Formula	Case	Method	Remark	Workfunction [eV]
Heusler TiFe$_{2}$Sn(110) surface	8.4 Å film	DFT (PBE)	doubtful	4.3